Ge3 Ni2 Pd1 Pt1 Si1 in Pm by GGA-PBEsol -> mean distance from Si to its 8 nearest neighbours 2.530 Å, mean distance from Ge to its 8 nearest neighbours 2.588 Å